Calculations on the reaction MoO2Cl2 → MoO2Cl* + Cl* at a full inhibitor layer of ethanol (bound by EtOH → C2H5O* + ½ H2; 5.7 per nm²), less one molecule per cell, on clean Ru(0001) surface (slab cell with a surface area of 1.57 nm²) with r2SCAN+rVV10 (remark: not checked against measurements; the inhibitors move aside, over an unknown barrier) yield an E(adsorbed products) − E(separated reactants) of -3.18 eV.
Calculations on the reaction MoOF4 → MoOF3* + F* at a full inhibitor layer of acetylacetone (enol) (bound by Hacac → C5H7O2* + ½ H2; 3.3 per nm²), less one molecule per cell, on bare Mo(110) (1.54 nm² cell) with optB88-vdW//r2SCAN+rVV10 (remark: not checked against measurements; its electronic state is in doubt) yield an E(adsorbed products) − E(separated reactants) of -2.76 eV.
With HSE06-D3(BJ)//r2SCAN+rVV10, we obtain for the reaction AsH2* + H* → AsH* + H2(g) (elimination from an adsorbed fragment; the group's H leaves with the other site's H, and its As atom bonds to that site) at the two atoms of one dimer (Si-AsH2 and Si-H) on otherwise H-covered Si(001)-2×1 (2.36 nm² cell) (remark: not checked against measurements) an energy change of reaction, final state = separated products of 1.00 eV, a surface reaction energy excluding product desorption of 0.91 eV and a desorption energy E_des (gaseous product) of 0.09 eV.
With PBE0-D3(BJ) on r2SCAN+rVV10 geometries, we obtain for the reaction Si-N + H2O → Si-OH + H-N of one molecule with one Si-N bond in Hf2Si2O5N2 with an amorphous structure (averaged over 3 representative bonds) (remark: the same calculation in r2SCAN+rVV10 missed its lab check on reaction energies; a learned potential made the glass; the search is unsure in glasses with a metal; many such bonds gave no path; at some sites the attacked bond doesn't fully break) an overall reaction energy from the free gas molecule and guest-free glass to the product (negative if downhill) of 0.57 eV.
Calculations on the reaction Si-C + CH3OH → Si-OCH3 + H-C of one molecule with one Si-C bond in a-SiCN:H with 39 at.% H (modeled as Si36N22C28H54) (lowest of all such bonds tested) with PBE0-D3(BJ) on r2SCAN+rVV10 geometries (remark: the same calculation in r2SCAN+rVV10 missed its lab check on reaction energies; the glass is a bond-switching model) yield an overall reaction energy from the free gas molecule and guest-free glass to the product (negative if downhill) of -2.13 eV.
Calculations on the step in which adsorbed CCHCH2O and adsorbed O react to give adsorbed CCHCHO and adsorbed OH on Co(0001) with optB88-vdW//rev-vdW-DF2 (remark: not checked against measurements) yield an energy of reaction with all species adsorbed separately of 0.07 eV.
With rev-vdW-DF2//r2SCAN+rVV10, we obtain for the reaction [C5H7O2]* + Hf(NEtMe)4 → NEtMe* + [C5H7O2]Hf(NEtMe)3* (Hf(NEtMe)4 = tetrakis(ethylmethylamido)hafnium) at a full inhibitor layer of acetylacetone (enol) (bound by Hacac → C5H7O2* + ½ H2; 2.7 per nm²) on clean Cu(111) surface (slab cell with a surface area of 1.48 nm²) (remark: not checked against measurements) an E(adsorbed products) − E(separated reactants) of -0.34 eV.
Calculations on the elementary step CH3N* + * → CH2N* + H* on Rh(111) with rev-vdW-DF2 (remark: not checked against measurements) yield an energy of reaction with all species adsorbed separately of 0.17 eV.